[revTPSS] trigonal SnGe2Si5 (No. 156), (0001) plane strained biaxially by -0.8%: mean atomic volume = 21.6 Å³ per atom